DFT results

With HSE, we obtain for tetragonal Ta-Ga compound TaGa₂ in P4/mmm, #123 an electronic density of states near the Fermi level (within about 0.4 eV) of 0.373 states/eV per atom. With HSE, we obtain for tetragonal hafnium gallium silicide Hf₄GaSi in I422, #97 an electronic density of states near the Fermi level (within about 0.4 eV) of 0.532 states/eV per atom. Calculations on Nb4Rh4Sn3Sb in P-43m (+1% biaxial strain in the (111) plane, other dimensions held) with optB88-vdW yield an electronic density of states near the Fermi level (within about 0.4 eV) of 0.937 states/eV per atom. With GGA-PBEsol, we obtain for monoclinic Sc-Co-Al-In compound Sc₃Co₆AlIn₂ in C2/m, #12 an electronic density of states near the Fermi level (within about 0.4 eV) of 0.487 states/eV per atom, a VRH shear modulus G of 74.01 GPa, a Young's modulus E in the Hill approximation of 190.6 GPa, a Poisson's ratio (Hill) of 0.288, a polycrystalline longitudinal sound velocity of 5.773 km/s and a transverse wave speed c_T in a polycrystalline solid of 3.150 km/s.